First-principles data

Q: What does r2SCAN+rVV10 give for YInHfTe5 (space group Pm)?
A: The atomic volume is 35 A^3/atom.

Q: What does r2SCAN+rVV10 give for AuIn2Bi (space group P-3m1)?
A: The atomic volume is 26 A^3/atom.

Task: estimate the r2SCAN+rVV10 result for CsCuTe₄ (space group P2₁3).
Answer: atomic volume 42 A^3/atom

Task: estimate the DFT (r2SCAN) result for BBeNb (space group P-6m2).
Answer: atomic volume 10 A^3/atom

Q: What does r2SCAN+rVV10 give for Be₂Se₃Zn (space group Pna2₁)?
A: The atomic volume is 19 A^3/atom.

Task: estimate the r2SCAN+U+rVV10 result for CoF₆Sb (space group P-1).
Answer: atomic volume 13 A^3/atom

Q: What does DFT (r2SCAN) give for ScHf2N (space group C2/m)?
A: The atomic volume is 17 A^3/atom.

Q: What does r2SCAN+U give for Ni₂O₆SiTi (space group P6₃22)?
A: The atomic volume is 10 A^3/atom.

Task: estimate the DFT (r2SCAN) result for AuFePd₂ (space group P4/mmm).
Answer: atomic volume 15 A^3/atom

Task: estimate the r2SCAN+U result for Ga₂MgO₅Zn (space group Pna2₁) (non-spin-polarized).
Answer: atomic volume 10 A^3/atom

Task: estimate the r2SCAN+rVV10 result for Al₂FePd (space group Fm-3m).
Answer: atomic volume 13 A^3/atom

Task: estimate the DFT (r2SCAN) result for indium suboxide (In₂O) (space group Cccm).
Answer: atomic volume 23 A^3/atom

Task: estimate the DFT (r2SCAN) result for C₂In₃ (space group P-1).
Answer: atomic volume 20 A^3/atom

Q: What does r2SCAN+rVV10 give for MgP₅PtSc₃ (space group P-3m1)?
A: The atomic volume is 18 A^3/atom.

Task: estimate the r2SCAN+rVV10 result for ordered Mg₀.₈Hg₀.₂O (space group P2₁/m).
Answer: atomic volume 11 A^3/atom

Task: estimate the DFT (r2SCAN) result for Mn2SiO5 (space group I41/a).
Answer: atomic volume 11 A^3/atom